{"formula": "gas-phase reaction FeF2 → FeF + F", "xc": "r2SCAN-D4//PBE0-D3(BJ)", "remark": "a ground state's spin is unsure", "bond dissociation enthalpy (BDE) at 298 K [kJ/mol]": 559.0}